Calculated properties

We ran HSE06 on r2SCAN+rVV10 geometries on boron-doped GaN, hexagonal BN-like polymorph with planarity enforced, 8.33% cation-site doping (Ga<sub>44</sub>B<sub>4</sub>N<sub>48</sub> SQS supercell, one configuration, coherent with wurtzite (0001) at -1% biaxial strain) (remark: this method missed its lab check) and found that its calculated energy band gap (counting any defect levels) is 3.62 eV.

When rutile-structured TiO<sub>2</sub> with 2 dysprosium substituted for titanium and 1 missing oxygen atom per 12 formula units (lowest-energy configuration found, zero stress, space group P1) is calculated with HSE06 on r2SCAN+rVV10 geometries (remark: not checked against measurements; the rutile cell is partly reconstructed; the rutile cell can't hold a distortion that may lower it; 4f levels left out), the calculated energy band gap is 3.69 eV.

When Ga<sub>0.75</sub>Sc<sub>0.25</sub>N in the NaCl (B1) structure containing 8.33% lutetium on the metal sites (stress-free, Ga<sub>32</sub>Sc<sub>12</sub>Lu<sub>4</sub>N<sub>48</sub> SQS supercell, one configuration) is calculated with HSE06 on r2SCAN+rVV10 geometries (remark: this method missed its lab check), the calculated energy band gap (counting any defect levels) is 2.44 eV.

When Hf<sub>0.5</sub>Zr<sub>0.5</sub>O<sub>2</sub>:Sb (Pca2₁, 12.5% cation-site substitution, 3.12% of O sites vacant for charge balance) (stress-free, Hf<sub>14</sub>Zr<sub>14</sub>Sb<sub>4</sub>O<sub>62</sub> SQS supercell, one configuration) is calculated with HSE06 on r2SCAN+rVV10 geometries (remark: not checked against measurements), the calculated energy band gap (counting any defect levels) is 3.42 eV.

We ran DD-PBE0 on r2SCAN+rVV10 geometries on anatase TiO<sub>2</sub>:Nd,H (1 Nd replacing Ti, 1 interstitial H, 8-formula-unit cell) (lowest-energy configuration found, zero stress, space group P1) (remark: not checked against measurements; 4f levels left out) and found that its calculated energy band gap is 3.98 eV.

We ran PBEsol on orthorhombic CaHfO3 (Pnma) (remark: this method missed its lab check) and found that its calculated energy band gap is 4.45 eV.

We ran HSE06 on r2SCAN+rVV10 geometries on Zr-doped wurtzite GaN with Zr on 18.8% of cation sites and charge-compensating vacancies on 6.25% of cation sites (zero external stress, single Ga<sub>36</sub>Zr<sub>9</sub>N<sub>48</sub> SQS cell, lowest-lying free (unconstrained) switching path found, 48-f.u. cell) and found that its calculated energy band gap (at the transition state) is 2.80 eV.

We ran LDA on ZnO in the wurtzite structure (fully relaxed cell) (remark: the same calculation in HSE06 missed its lab check) and found that its calculated energy band gap is 0.81 eV.

When a rutile cell of 16 TiO<sub>2</sub> formula units in which 1 N and 1 F occupy O sites (lowest arrangement found, stress-free, space group Fmm2) is calculated with DD-PBE0 on r2SCAN+rVV10 geometries (remark: not checked against measurements), the calculated energy band gap is 2.87 eV.

We ran rev-vdW-DF2 on monolayer SnS<sub>2</sub> on monolayer GaSe in antiparallel AbbA CbA stacking (registry given bottom first, anions in caps, strained to a shared lattice constant a) (remark: not checked against measurements) and found that its calculated energy band gap is 0.56 eV.

When HfO<sub>2</sub>:Ca (Pca2₁, 3.12% cation-site substitution, 1.56% of O sites vacant for charge balance) ((111) growth plane, +1% biaxial strain, disorder represented by a single quasi-random Hf<sub>31</sub>CaO<sub>63</sub> supercell) is calculated with HSE06 on r2SCAN+rVV10 geometries (remark: not checked against measurements), the calculated energy band gap (counting any defect levels) is 5.20 eV.

When Pca2₁ HfO<sub>2</sub> (film orientation (111), +2% biaxial strain, lowest unconstrained path located for switching 32 formula units) is calculated with HSE06 on r2SCAN+rVV10 geometries (remark: the saddle is unconfirmed), the calculated energy band gap (at the transition state) is 6.08 eV.

When polar orthorhombic ZrO<sub>2</sub> (space group Pca2_1) with 3.12% of the cations replaced by Al and 3.12% by Ta (stress-free, Zr<sub>30</sub>AlTaO<sub>64</sub> SQS supercell, one configuration) is calculated with HSE06 (remark: not checked against measurements), the calculated energy band gap (counting any defect levels) is 5.27 eV.

When Pca2₁ ZrO<sub>2</sub> (+3% biaxially strained (111) film, homogeneous polarization reversal, O ions traversing the metal planes, Pbcm path) is calculated with HSE06 on r2SCAN+rVV10 geometries, the calculated energy band gap (at the transition state) is 5.36 eV.

We ran LDA on zincblende GaN with 25% Sc cation substitution (stress-free, Ga<sub>36</sub>Sc<sub>12</sub>N<sub>48</sub> SQS supercell, one configuration) (remark: the same calculation in HSE06 missed its lab check) and found that its calculated energy band gap (counting any defect levels) is 2.57 eV.

When anatase TiO2 with 2 In for Ti and 1 O vacancy in 8 formula units (lowest arrangement found, stress-free, space group P1) is calculated with HSE06 on r2SCAN+rVV10 geometries (remark: not checked against measurements; the anatase cell is probably only metastable; the anatase cell is partly reconstructed), the calculated energy band gap is 4.40 eV.

We ran r2SCAN+rVV10 on polar orthorhombic (Pca21) ZrO2 with Ce on 6.25% of the cation sites (clamped to the polar phase's (001) plane at +1% biaxial strain, in its own lowest orientation, one quasi-random Zr30Ce2O64 cell) (remark: not checked against measurements) and found that its calculated energy band gap (counting any defect levels) is 2.34 eV.

We ran HSE06 on r2SCAN+rVV10 geometries on Sn-doped polar orthorhombic (Pca2_1) ZrO<sub>2</sub> with Sn on 3.12% of the cation sites and uncompensated vacancies on 3.12% of the O sites (zero stress, single Zr<sub>31</sub>SnO<sub>62</sub> SQS, homogeneous polarization switching via Pbcm, O ions crossing the cation planes) and found that its calculated energy band gap (at the transition state) is 2.26 eV.

When wurtzite GaN with Zn on 4.17% of the cation sites and O on 4.17% of the anion sites (stress-free, Ga<sub>46</sub>Zn<sub>2</sub>N<sub>46</sub>O<sub>2</sub> SQS supercell, one configuration) is calculated with r²SCAN (remark: the same calculation in HSE06 missed its lab check), the calculated energy band gap (counting any defect levels) is 2.21 eV.

When polar orthorhombic ZrO<sub>2</sub> (space group Pca2_1) with 6.25% of the cations replaced by Lu and 6.25% by Nb (stress-free, Zr<sub>28</sub>Lu<sub>2</sub>Nb<sub>2</sub>O<sub>64</sub> SQS supercell, one configuration) is calculated with r2SCAN+rVV10 (remark: not checked against measurements), the calculated energy band gap (counting any defect levels) is 3.58 eV.

We ran HSE06 on r2SCAN+rVV10 geometries on α-PbO<sub>2</sub>-type TiO<sub>2</sub> with 1 Sn substituted for Ti per 8 formula units (fully relaxed, space group C2) (remark: not checked against measurements; the α-PbO2-type cell's phonons weren't tested) and found that its calculated energy band gap is 4.08 eV.

When Mg/Nb co-substituted GaN in the layered hexagonal phase, kept flat, with cation-site fractions of 4.17% and 2.08%, respectively (stress-free, Ga<sub>45</sub>Mg<sub>2</sub>NbN<sub>48</sub> SQS supercell, one configuration) is calculated with HSE06 on r2SCAN+rVV10 geometries (remark: this method missed its lab check), the calculated energy band gap (counting any defect levels) is 2.70 eV.

When an R-stacked bilayer of trigonal prismatic WSe<sub>2</sub> with the top-layer anions directly above the bottom-layer metal atoms (under -2% biaxial strain, stacking listed bottom to top, anions in uppercase) is calculated with r2SCAN+rVV10 (remark: not checked against measurements), the calculated energy band gap is 1.54 eV.

When Al-doped ferroelectric orthorhombic ZrO<sub>2</sub> (Pca2_1, 12.5% of cation sites) with charge-compensating vacancies on 3.12% of the O sites and the dopants successively filling adjacent cation planes perpendicular to the a axis (fully relaxed Zr<sub>28</sub>Al<sub>4</sub>O<sub>62</sub> supercell) is calculated with PBEsol (remark: not checked against measurements; the polar phase is strongly distorted), the calculated energy band gap (counting any defect levels) is 3.69 eV.

We ran HSE06 on r2SCAN+rVV10 geometries on ZrO<sub>2</sub>:Ca (Pca2₁, 3.12% cation-site substitution, 1.56% of O sites vacant for charge balance) ((111) film, -3% biaxial strain, Zr<sub>31</sub>CaO<sub>63</sub> SQS cell, homogeneous polarization switching via Pbcm with O crossing the cation planes) and found that its calculated energy band gap (at the transition state) is 4.79 eV.

We ran HSE06 on HfO<sub>2</sub> doped with 12.5% Ta (cation-site basis) in the polar orthorhombic Pca2_1 phase, with 3.12% cation vacancies (cation-site basis) as charge compensation (stress-free, Hf<sub>27</sub>Ta<sub>4</sub>O<sub>64</sub> SQS supercell, one configuration) (remark: not checked against measurements) and found that its calculated energy band gap (counting any defect levels) is 5.24 eV.

We ran HSE06 on r2SCAN+rVV10 geometries on Y-doped t-HfO<sub>2</sub> (P42/nmc) with 6.25% cation substitution, 1.56% charge-compensating and 3.12% uncompensated O vacancies per O site (stress-free, Hf<sub>30</sub>Y<sub>2</sub>O<sub>61</sub> SQS supercell, one configuration) (remark: not checked against measurements) and found that its calculated energy band gap (counting any defect levels) is 1.99 eV.

When polar orthorhombic (Pca21) HfO2 with Ce on 6.25% of the cation sites (stress-free, one quasi-random Hf30Ce2O64 cell, uniform polarization reversal through the tetragonal structure) is calculated with HSE06 on r2SCAN+rVV10 geometries, the calculated energy band gap (at the transition state) is 4.19 eV.

We ran HSE06 on dual cation-doped m-ZrO<sub>2</sub> (P21/c) with La on 3.12% and Ga on 3.12% of cation sites and charge-compensating vacancies on 1.56% of O sites (stress-free, Zr<sub>30</sub>LaGaO<sub>63</sub> SQS supercell, one configuration) (remark: not checked against measurements) and found that its calculated energy band gap (counting any defect levels) is 5.01 eV.

When a BN monolayer on a polar CuInP<sub>2</sub>Se<sub>6</sub> monolayer (BN on the polar layer's Cu-free face, √7×√7 on 1×1 cells twisted by 19°, polar layer strained to fit with its dipole pointing away from the interface) is calculated with rev-vdW-DF2 with spin-orbit coupling (remark: not checked against measurements), the calculated energy band gap is 0.69 eV.

We ran HSE06 on r2SCAN+rVV10 geometries on antipolar orthorhombic (Pbca) ZrO2 with Al on 6.25% of the cation sites and Ta on 6.25% of the cation sites (stress-free, one quasi-random Zr28Al2Ta2O64 cell) (remark: not checked against measurements) and found that its calculated energy band gap (counting any defect levels) is 5.18 eV.

We ran HSE06 on Hf-doped wurtzite Al<sub>0.75</sub>Sc<sub>0.25</sub>N with Hf on 6.25% of cation sites and charge-compensating vacancies on 2.08% of cation sites (stress-free, Al<sub>32</sub>Sc<sub>12</sub>Hf<sub>3</sub>N<sub>48</sub> SQS supercell, one configuration) (remark: this method missed its lab check) and found that its calculated energy band gap (counting any defect levels) is 3.75 eV.